DFT results

## HfSiC2 in Cm, +4.5% shear strain between [010] and [100]
GGA-PBEsol results
electron effective mass: 0.55 m_0